- trigonal Li<sub>2</sub>AgAl<sub>3</sub>Te<sub>6</sub> [P31m, No. 157]: LAK CBM effective mass 0.33 m_e
- Ra2TlTaO6 [Fm-3m]: LAK CBM effective mass 0.33 m_e
- orthorhombic Rb<sub>3</sub>AuI<sub>4</sub> [Cmmm, No. 65]: TASK CBM effective mass 1.13 m_e
- monoclinic Hf<sub>2</sub>SnPtS<sub>8</sub> [C2/m, No. 12]: mTASK CBM effective mass 0.52 m_e
- CaGeF6 [Fm-3m]: LDA CBM effective mass 0.67 m_e
- ZrSn2S2Se4 [P3m1]: r2SCAN+rVV10 CBM effective mass 0.49 m_e
- Ba2SrCaTa2O9 [P-3m1]: OFR2 CBM effective mass 0.65 m_e
- triclinic BaCa<sub>8</sub>As<sub>2</sub>P<sub>4</sub> [P1, No. 1]: r²SCAN (remark: doubtful) CBM effective mass 0.77 m_e
- AgRhSnS4 [Imma]: PBEsol CBM effective mass 0.31 m_e
- Zn5CdS2Se4 [P1]: r²SCAN CBM effective mass 0.14 m_e
- monoclinic InAlTe<sub>3</sub> [P2<sub>1</sub>/m, No. 11]: HSE06 CBM effective mass 0.55 m_e
- tetragonal CsRbHgO<sub>2</sub> [I4mm, No. 107]: AM05 CBM effective mass 0.76 m_e
- tetragonal Ag<sub>2</sub>ZnCl<sub>4</sub> [I-4, No. 82]: r²SCAN CBM effective mass 0.38 m_e
- tetragonal CaGa<sub>2</sub>Se<sub>4</sub> [I422, No. 97]: optB88-vdW CBM effective mass 0.31 m_e
- tetragonal ZnSiN<sub>2</sub> [I-42d, No. 122]: GLLB-SC CBM effective mass 0.33 m_e
- Cd2GeSiAs4 [I-4]: r²SCAN CBM effective mass 0.05 m_e
- rhombohedral CsAgBr<sub>2</sub> [R-3m, No. 166]: r2SCAN+rVV10+SOC CBM effective mass 0.31 m_e
- BeCu2SnSe4 [I-4]: r²SCAN CBM effective mass 0.10 m_e
- Y7InO12 [Pm]: r2SCAN+rVV10 CBM effective mass 0.88 m_e
- tetragonal ordered Na<sub>0.5</sub>Li<sub>0.5</sub>AlTe<sub>2</sub> [I-4, No. 82]: r²SCAN (remark: doubtful) CBM effective mass 0.53 m_e
- orthorhombic KGaO<sub>2</sub> [Pna2<sub>1</sub>, No. 33]: HISS CBM effective mass 0.41 m_e
- InB4N5 [I-4m2]: LDA (remark: doubtful) CBM effective mass 6.06 m_e
- Cu3TaS2Te2 [Cmm2]: r²SCAN CBM effective mass 0.97 m_e
- monoclinic BaSrMgP<sub>2</sub> [Cm, No. 8]: PBEsol CBM effective mass 0.40 m_e